In2B2N2SbAs [Cm] by r2SCAN+SOC -> formation energy 0.0 eV/atom
ZrSn2S5Se [P3m1, #156] by rVV10 -> formation energy -0.9 eV/atom
LiZrCu4 [F-43m, #216] by DFT (r2SCAN) -> formation energy -0.1 eV/atom
In4Ga2N5As [P3m1] by DFT (r2SCAN) -> formation energy -0.1 eV/atom
SrCu3S2O2 [Amm2, #38] by WC (remark: doubtful: it relaxed to a cell whose proportions differ from the given one's by over 8%) -> formation energy -0.7 eV/atom
La2PtSe [P4/mmm, #123] by MACE-MPA-0 (machine-learned potential) -> formation energy -1.5 eV/atom
Mg5Li [P-62m, #189] by hybrid DFT (HSE06) (remark: doubtful: it includes the strain energy of another functional's geometry) -> formation energy 0.0 eV/atom
Au5Ni [P4/mmm, #123] by PET-OMat-S (machine-learned potential) -> formation energy 0.0 eV/atom